Formula & Symmetry & Method & Result \\
\hline
orthorhombic Nb₄MoRh₅ & Pmmm & r²SCAN & resistivity times mean free path along worst axis 9.59 ×10⁻¹⁶ Ω m² \\
monoclinic Sr₂BiCrO₆ & C2/m & r²SCAN+U & sizes of spin moments (with spin-orbit coupling, Cr) 2.43 μB; net spin moment (with spin-orbit coupling) 3.00 μB per formula unit \\
orthorhombic Ta₄WMo₃ & Pmmm & r²SCAN & width of hyperbolic range 0.00 eV; mean interband ε2 from 800 to 2500 nm 29 \\
rhombohedral Ta₆W & R3̄ & r²SCAN & colour CIELAB (L*) 72; colour CIELAB (a*) 2; colour CIELAB (b*) -2; colour CIELAB (C*) 3 \\
triclinic C₁₆H₁₂N₂O₃ & P1̄ & r²SCAN+rVV10 & mean Bader charge (C) 0.30 e; mean Bader charge (H) 0.11 e; mean Bader charge (O) -1.19 e; mean Bader charge (N) -1.31 e \\
Ba2CuCl6 & P21/c & r²SCAN+U+rVV10 & energy above hull 10 meV/atom; density 3.74 g/cm³ \\
triclinic Li₈Be₅(BO₃)₆ & P1̄ & r²SCAN & hole mass (at 4° from the normal to the bc plane) 7.4 m_e; hole mass (at 5° from b) 39 m_e \\
orthorhombic Nb₂Sb₂S₇ & Imm2 & r²SCAN+rVV10 & energy above hull 98 meV/atom; cohesive energy 4.41 eV/atom; density 3.89 g/cm³; formation energy with spin-orbit coupling -0.712 eV/atom \\